First-principles data

rev-vdW-DF2 predicts that the reaction Ru(MeCp)2* → Ru(cyclo[C(CH2)CHCHCHCH])(MeCp)* + H* on Ru(0001) precovered with 10.1 H per nm² (surface cell area 1.59 nm²) (remark: this method missed its lab check on clean surfaces' barriers; the search may have missed a lower arrangement of the layer; any barrier to entering the layer is left out) has an energy of the activated complex relative to the reactant in the gas phase of -0.55 eV.